Calculations on Mg1 Se2 Zn1(11-20) surface in P3m1, No. 156 (6.2 Å film) with revPBE+D3 (remark: doubtful: it includes the strain energy of another functional's geometry) yield a specific surface energy of 0.6 J/m^2. Calculations on Ni1 Si1 V1(110) surface in F-43m, No. 216 (5.7 Å film) with AM05 (remark: doubtful: it includes the strain energy of another functional's geometry) yield a specific surface energy of 2.3 J/m^2. With PBEsol, we obtain for the (010) surface of NaLiAl2O4 in C2/m (4.3 Å film) a specific surface energy of 1.9 J/m^2. Calculations on wurtzite ZnS(10-10) surface in P6_3mc, No. 186 (13.3 Å film) with Stillinger-Weber (force field) yield a specific surface energy of 1.0 J/m^2. With r²SCAN, we obtain for As1 Mo2 P1(100) surface in Pmn2_1, No. 31 (4.9 Å film) (remark: doubtful: it includes the strain energy of another functional's geometry) a specific surface energy of 1.8 J/m^2. Calculations on MnP-type NiSi(100) surface (5.1 Å film) with MACE-MPA-0 (machine-learned potential) yield a specific surface energy of 2.0 J/m^2. With PET-OMAD-S+D3(BJ) (machine-learned potential), we obtain for the (10-10) surface of wurtzite GaAs in P63mc (6.9 Å film) a specific surface energy of 0.8 J/m^2. Experimentally, GaAs (F-43m) has a surface energy of 0.73 J/m² (single crystal, (110) face, indentation bend fracture). With PBE, we obtain for C1 Ge2 Si3(11-20) surface in P3m1, No. 156 (3.6 Å film) (remark: doubtful: it includes the strain energy of another functional's geometry) a specific surface energy of 0.4 J/m^2.